Task: estimate the r²SCAN+rVV10 result for an unsupported 5-cation-layer HfO2 (101) slab cleaved from the tetragonal P42/nmc phase (3.6 × 3.6 × 5.2 Å cell setting, +1.5% equibiaxial strain, adsorbate-free) (remark: not checked against measurements; it may have no barrier to the lower form; only metastable; the k-mesh can miss a band edge).
Answer: electron affinity E_vac − EC (bulk EC, avg. of both faces) 2.54 eV

Q: What does r²SCAN+rVV10 give for an unsupported 8-cation-layer Hf0.5Zr0.5O2 (011) slab cleaved from the monoclinic P21/c phase (alternating Hf and Zr planes, 4 H2O adsorbed per 38 Å² cell on each surface) (remark: not checked against measurements; some molecules are loosely bound and turn easily; sensitive to the arrangement of H; the k-mesh can miss a band edge)?
A: The electron affinity (EA) from the bulk conduction band minimum, higher-vacuum-level face is 1.04 eV and the depth of the bulk conduction band minimum below vacuum on the lower-vacuum-level side is 0.99 eV.

Q: What does one-shot HSE06 on r²SCAN+rVV10 orbitals and geometries give for a free-standing (010) film of 6 cation layers cut from monoclinic (P21/c) ZrO2 (with 2 HF taken up on each face per 27 Å² cell) (remark: not checked against measurements; sensitive to the arrangement of H; the k-mesh can miss a band edge)?
A: The electron affinity E_vac − EC (bulk EC, avg. of both faces) is 3.02 eV.

Task: estimate the r²SCAN+rVV10 result for an unsupported 4-cation-layer slab model of the rutile (P42/mnm) TiO2 (110) surface (bare surfaces) (remark: not checked against measurements; the k-mesh can miss a band edge).
Answer: electron affinity E_vac − EC (bulk EC, avg. of both faces) 5.27 eV